Crystal, Space group, System, Method, Remark, Result
4H-silicon carbide, #186, "F in an interstitial position next to a Si antisite on the C site, 4H polytype, charge 0, spin 1/2, on the hexagonal site of C, about Cs symmetry, nucleus: Si with 3 C at 1.87 to 1.88 Å and 1 Si at 2.18 Å, 2.18 Å from the atom with the most spin, mean of 2 alike", DFT-HSE06, this charge is never the stable one, net spin on the atom (in its Voronoi cell) 0.018 electrons; net s spin on the atom (in its PAW sphere) 0.001 electrons; net p spin on the atom (in its PAW sphere) 0.007 electrons; net d spin on the atom (in its PAW sphere) 0.004 electrons
ordered Hf₀.₅Zr₀.₅O₂, #7, "Sr on the Hf site next to Sc on the Hf site, polar orthorhombic phase, Hf and Zr in alternate (001) planes, charge 0, spin 1/2, about C1 symmetry, nucleus: Hf with 7 O at 2.02 to 2.24 Å, 2.1 Å from the atom with the most spin", r²SCAN on HSE06 geometries, "a lower, rearranged state exists", net spin on the atom (in its Voronoi cell) -0.012 electrons
c-silicon, -, "substitutional Pt next to substitutional Bi, charge 0, spin 1/2, about Cs symmetry, nucleus: Pt with 3 Si at 2.31 to 2.33 Å and 1 Bi at 2.65 Å, part of the defect and with the most spin", DD-PBE0 on HSE06 geometries, the ground state is unsure, net spin on the atom (in its Voronoi cell) 0.225 electrons
baddeleyite-type hafnium oxide, -, "Li in an interstitial position next to C on the O site, charge 0, spin 1/2, on the O site with 4 Hf at a mean 2.20 Å, about C1 symmetry, nucleus: Hf with 6 O at 2.03 to 2.25 Å and 1 C at 2.31 Å, 2.31 Å from the atom with the most spin", DD-PBE0 on HSE06 geometries, -, net spin on the atom (in its Voronoi cell) 0.095 electrons
low quartz (silica), -, "S on the O site next to C on the Si site, charge -1, spin 1/2, about C1 symmetry, nucleus: Si with 4 O at 1.60 to 1.62 Å, 2.92 Å from the atom with the most spin", r²SCAN on HSE06 geometries, "a lower, rearranged state exists", net spin on the atom (in its Voronoi cell) 0.018 electrons
A-type lanthanum oxide, -, "missing O atom next to Y on the La site, charge -1, spin 1/2, on the O site with 6 La at a mean 2.73 Å, about C1 symmetry, nucleus: La with 7 O at 2.31 to 2.76 Å, 6.74 Å from the atom with the most spin", DFT-HSE06, this charge is never the stable one; the defect's images may have set the spin's place, net spin on the atom (in its Voronoi cell) 0.005 electrons; net d spin on the atom (in its PAW sphere) 0.003 electrons; net f spin on the atom (in its PAW sphere) 0.002 electrons
zinc-blende gallium arsenide, #216, "Zn on the Ga site next to Si on the As site, charge -1, spin 1/2, about C3v symmetry, nucleus: Ga with 1 Si at 2.38 Å and 3 As at 2.46 to 2.49 Å, 2.38 Å from the atom with the most spin, mean of 3 alike", DFT-HSE06, -, net spin on the atom (in its Voronoi cell) 0.014 electrons; net s spin on the atom (in its PAW sphere) -0.001 electrons; net p spin on the atom (in its PAW sphere) 0.003 electrons; net d spin on the atom (in its PAW sphere) 0.008 electrons
zinc-blende SiGe, F-43m, "Ag on Si's site, an ordered alloy, charge 0, spin 1/2, about Cs symmetry, nucleus: Si with 4 Ge at 2.37 to 2.41 Å, 2.37 Å from the atom with the most spin, mean of 2 alike", r²SCAN on HSE06 geometries, not the lowest state that a search found; not HSE06's ground state; may be spin-contaminated; sensitive to the k-mesh, net spin on the atom (in its Voronoi cell) 0.034 electrons
cassiterite (tin dioxide), -, "Ga on the Sn site next to Al on the Sn site, charge -1, spin 1/2, about Cs symmetry, nucleus: Sn with 6 O at 2.04 to 2.11 Å, 3.6 Å from the atom with the most spin", r²SCAN on HSE06 geometries, -, net spin on the atom (in its Voronoi cell) -0.001 electrons
alpha-alumina, -, "Hf on the Al site next to F on the O site, charge +1, spin 1/2, about C1 symmetry, nucleus: Hf with 5 O at 1.99 to 2.12 Å and 1 F at 2.10 Å, part of the defect and with the most spin", DFT-HSE06, -, net spin on the atom (in its Voronoi cell) 0.535 electrons; net s spin on the atom (in its PAW sphere) 0.005 electrons; net p spin on the atom (in its PAW sphere) 0.006 electrons; net d spin on the atom (in its PAW sphere) 0.510 electrons
monoclinic zirconia, -, "missing O atom next to Ta on the Zr site, charge 0, spin 1/2, on the O site with 4 Zr at a mean 2.21 Å, about C1 symmetry, nucleus: Ta with 6 O at 2.03 to 2.22 Å, part of the defect and with the most spin", DFT-HSE06, -, net spin on the atom (in its Voronoi cell) 0.618 electrons; net s spin on the atom (in its PAW sphere) 0.091 electrons; net p spin on the atom (in its PAW sphere) 0.002 electrons; net d spin on the atom (in its PAW sphere) 0.548 electrons; net f spin on the atom (in its PAW sphere) 0.001 electrons
wurtzite gallium nitride, -, "W on the Ga site, charge +1, spin 1, about C3v symmetry, nucleus: W with 4 N at 1.98 to 2.03 Å, part of the defect and with the most spin", DD-PBE0 on HSE06 geometries, -, net spin on the atom (in its Voronoi cell) 1.431 electrons
diamond-cubic germanium, #227, "substitutional Fe, at the measured lattice, charge -2, spin 2, about D2d symmetry, nucleus: Ge with 4 Ge at 2.44 to 2.45 Å, 7.99 Å from the atom with the most spin, mean of 4 alike", DFT-HSE06, -, net spin on the atom (in its Voronoi cell) 0.003 electrons; net p spin on the atom (in its PAW sphere) 0.001 electrons
cubic yttrium oxide, #206, "missing Y atom next to Si on the Y site, charge -1, spin 1/2, on the Y site with 6 O at a mean 2.28 Å and the Y site with 6 O at a mean 2.28 Å, about C1 symmetry, nucleus: Y with 6 O at 2.20 to 2.55 Å, 2.21 Å from the atom with the most spin", DFT-HSE06, this charge is never the stable one, net spin on the atom (in its Voronoi cell) -0.006 electrons; net s spin on the atom (in its PAW sphere) -0.002 electrons; net p spin on the atom (in its PAW sphere) -0.004 electrons; net d spin on the atom (in its PAW sphere) -0.008 electrons; net f spin on the atom (in its PAW sphere) 0.002 electrons
beta-silicon nitride, -, "Al on the Si site next to Al on the Si site, charge -1, spin 1/2, about Cs symmetry, nucleus: Si with 4 N at 1.72 to 1.73 Å, 1.73 Å from the atom with the most spin", DFT-HSE06, -, net spin on the atom (in its Voronoi cell) 0.006 electrons; net s spin on the atom (in its PAW sphere) -0.003 electrons; net p spin on the atom (in its PAW sphere) -0.007 electrons; net d spin on the atom (in its PAW sphere) 0.008 electrons
bixbyite indium oxide, #206, "Mg on the In site next to Mg on the In site, charge -1, spin 1/2, on the In site with 6 O at a mean 2.18 Å and the In site with 6 O at a mean 2.19 Å, about C1 symmetry, nucleus: Mg with 6 O at 2.10 to 2.18 Å, part of the defect, 2.1 Å from the atom with the most spin", PBEsol on HSE06 geometries, this charge is never the stable one, net spin on the atom (in its Voronoi cell) -0.006 electrons
zinc-blende indium phosphide, -, "missing In atom next to Si on the In site, charge -1, spin 1/2, about C1 symmetry, nucleus: P with 3 In at 2.51 to 2.53 Å, 3.95 Å from the atom with the most spin", PBEsol on HSE06 geometries, -, net spin on the atom (in its Voronoi cell) 0.048 electrons
zircon-type hafnium silicate, -, "Y on the Hf site, charge 0, spin 1/2, about C1 symmetry, nucleus: Si with 4 O at 1.61 to 1.66 Å, 2.91 Å from the atom with the most spin", DD-PBE0 on HSE06 geometries, the defect's images may have set the spin's place, net spin on the atom (in its Voronoi cell) -0.004 electrons
sinoite (disilicon dinitride oxide), -, "Cr on the Si site, charge -2, spin 2, about C1 symmetry, nucleus: Si with 1 O at 1.65 Å and 3 N at 1.65 to 1.76 Å, 3.03 Å from the atom with the most spin", DD-PBE0 on HSE06 geometries, -, net spin on the atom (in its Voronoi cell) 0.012 electrons
zinc-blende gallium phosphide, -, "Pt on the Ga site, charge +1, spin 1, about Cs symmetry, nucleus: Ga with 4 P at 2.35 to 2.38 Å, 3.9 Å from the atom with the most spin", DFT-HSE06, the ground state is unsure, net spin on the atom (in its Voronoi cell) 0.025 electrons; net s spin on the atom (in its PAW sphere) 0.004 electrons; net p spin on the atom (in its PAW sphere) 0.016 electrons; net d spin on the atom (in its PAW sphere) 0.005 electrons